* BaLaTi2O6 (P4/mmm), Hf substituting for Ba, 1 in 4: DFT-HSE06 density of states within about 0.4 eV of the Fermi energy 0.306 states/eV per atom
* Fe2Co3PtNi2 (Cmmm): DFT-HSE06 (remark: doubtful: the cell isn't fully relaxed) density of states within about 0.4 eV of the Fermi energy 0.326 states/eV per atom, spin polarization around the Fermi energy -44.29 %, maximum atom-resolved spin moment 3.405 μB
* Sn3Ge4 (R-3m), Al substituting for Ge (site 2 of 4), 1 in 24: DFT-PBEsol (remark: doubtful: it relaxed to a cell whose proportions differ from the given one's by over 8%) density of states within about 0.4 eV of the Fermi energy 0.132 states/eV per atom
* Ti4W4Co4Ni3Pt (Immm): optPBE-vdW density of states within about 0.4 eV of the Fermi energy 1.042 states/eV per atom, energy of mixing ΔE_mix (reference states: TiWCoPt and TiWCoNi, both in space group Pmmm) 4.582 meV/atom
* Ga₃Pt₃Sc (R-3), Ptᵢ×, supercell of 28 atoms: DFT-HSE06 density of states within about 0.4 eV of the Fermi energy 0.277 states/eV per atom
* Al (Fm-3m), Ta substituting for Al, 6.25% Ta: DFT-HSE06 density of states within about 0.4 eV of the Fermi energy 0.392 states/eV per atom
* Al₄Ca₂Ga₃In (P-4m2), Al_Ga× (4-fold site), supercell of 40 atoms: DFT-HSE06 density of states within about 0.4 eV of the Fermi energy 0.233 states/eV per atom
* Cu₂RhSe₄ (P2/m), Br_Se (next to 2 Cu and 2 Rh), 1 out of 16: DFT-HSE06 density of states within about 0.4 eV of the Fermi energy 0.299 states/eV per atom
* Mn₄TaZn (F-43m), Zn_Ta×, supercell of 24 atoms: DFT-PBEsol (remark: doubtful) density of states within about 0.4 eV of the Fermi energy 1.272 states/eV per atom, total magnetic moment per cell 4.096 μB, maximum atom-resolved spin moment 0.512 μB
* Ti10Ga6N (P-31m), Al substituting for Ga, 16.7% Al: DFT-PBEsol density of states within about 0.4 eV of the Fermi energy 0.940 states/eV per atom
* Pt2Ni3Sn4 (P3m1), neutral Ni-on-Pt antisite (8-fold site), 36-atom cell: DFT-r2SCAN density of states within about 0.4 eV of the Fermi energy 0.438 states/eV per atom
* ZrTi3Ta2Ge4 (Amm2): AM05 density of states within about 0.4 eV of the Fermi energy 0.514 states/eV per atom
* CaMgSc₂Zn₄ (R-3m), Sc_Zn× (next to 3 Ca, 1 Mg, 4 Sc and 6 Zn), supercell of 32 atoms: HSE12s density of states within about 0.4 eV of the Fermi energy 0.486 states/eV per atom
* CNTi₂ (P3m1), Hf_Ti (site 6 of 6), 1 out of 24: DFT-HSE06 density of states within about 0.4 eV of the Fermi energy 0.241 states/eV per atom
* Bi₂FeSc₃Zr₃ (P-62m), W_Zr, with 16.7% tungsten: DFT-PBEsol density of states within about 0.4 eV of the Fermi energy 1.044 states/eV per atom
* BaGa₉Ir₂ (P6/mmm): DFT-PBEsol density of states within about 0.4 eV of the Fermi energy 0.204 states/eV per atom
* AlLa₂Rh₃Si₄ (P-4m2), V_Si× (site 2 of 3), supercell of 30 atoms: DFT-PBEsol (remark: doubtful: the average over energy may be far from the value at the Fermi level itself, and can even change the other way) density of states within about 0.4 eV of the Fermi energy 0.572 states/eV per atom
* C₂HfIn₂V₃ (P3m1), Mo_V (site 3 of 3), 1 out of 12: HISS density of states within about 0.4 eV of the Fermi energy 0.399 states/eV per atom
* Ni₆Si₄Zr (P-6m2), Sn_Si (6-fold site), 1 out of 12: BEEF-vdW density of states within about 0.4 eV of the Fermi energy 0.530 states/eV per atom
* LaNiO₂ (P4/mmm), Sn_Ni, 1 out of 8: DFT-r2SCAN density of states within about 0.4 eV of the Fermi energy 0.130 states/eV per atom, spin polarization around the Fermi energy -13.21 %, total magnetic moment per cell 1.967 μB, maximum atom-resolved spin moment 1.147 μB
* L1₁-ordered CuPt, Fe_Cu, 1 out of 16: DFT-PBEsol density of states within about 0.4 eV of the Fermi energy 0.586 states/eV per atom, spin polarization around the Fermi energy -14.19 %, total magnetic moment per cell 3.987 μB, maximum atom-resolved spin moment 3.184 μB
* C₆Hf₃NbTa₂ (P3m1), Sc_Hf (site 2 of 3), 1 out of 9: DFT-HSE06 density of states within about 0.4 eV of the Fermi energy 0.200 states/eV per atom
* Y2Cu3Zn4Al (P-4m2), Si substituting for Al, 1 in 4: SOGGA11 density of states within about 0.4 eV of the Fermi energy 0.526 states/eV per atom
* Ga₂S₄Sb (I4/m): mTASK (remark: doubtful: the average over energy may be far from the value at the Fermi level itself, and can even change the other way) density of states within about 0.4 eV of the Fermi energy 0.382 states/eV per atom